Simulation summary

According to MACE-MPA-0 (machine-learned potential), LaCoAuGa2 in P4/nmm, No. 129 has a softest optical mode frequency at q = 0 (negative if unstable) of -69.69 1/cm. At the PET-OMAD-S (machine-learned potential) level, Pb4MgSe4Te in R3m, No. 160 shows a softest optical mode frequency at q = 0 (negative if unstable) of 31.33 1/cm. According to DFT-PBEsol, LuAgCuAl in F-43m, No. 216 has a softest optical mode frequency at q = 0 (negative if unstable) of 104.8 1/cm. At the DFT-PBEsol level, ScNiC2 in Amm2, No. 38 shows a softest optical mode frequency at q = 0 (negative if unstable) of 221.0 1/cm. At the PET-OMat-S (machine-learned potential) level, In4Co in Ibam shows a softest optical mode frequency at q = 0 (negative if unstable) of 44.16 1/cm. According to HSE06+D3(BJ), C6H15N3O7 in P21, No. 4 has a softest optical mode frequency at q = 0 (negative if unstable) of 45.48 1/cm. According to MACE-MPA-0 (machine-learned potential), In4AlAs3Sb2 in Imm2, No. 44 has a softest optical mode frequency at q = 0 (negative if unstable) of 37.45 1/cm. According to DFT-PBEsol, MgZr3N in Pm-3m has a softest optical mode frequency at q = 0 (negative if unstable) of 176.0 1/cm. According to MACE-MPA-0 (machine-learned potential), AgCuAlInSe4 in I-4 has a softest optical mode frequency at q = 0 (negative if unstable) of 40.32 1/cm. According to DFT-PBEsol, Na3Ag3As2 in R-3m has a softest optical mode frequency at q = 0 (negative if unstable) of 51.69 1/cm. At the MACE-MPA-0 (machine-learned potential) level, Sr3PbSn2O9 in P-3m1, No. 164 shows a softest optical mode frequency at q = 0 (negative if unstable) of -151.2 1/cm. At the MACE-MPA-0 (machine-learned potential) level, Ni8AuInSn2 in P3m1, No. 156 shows a softest optical mode frequency at q = 0 (negative if unstable) of 33.11 1/cm.